First-principles data

With r2SCAN, we obtain for the W-C pair (W on Ru's site and interstitial C) in ruthenium metal (P6_3/mmc) (96-site supercell, pair separation 3.60 Å, 2 common host neighbors, C coordinated by 6 Ru) a nearest C–Ru separation of 1.99 Å.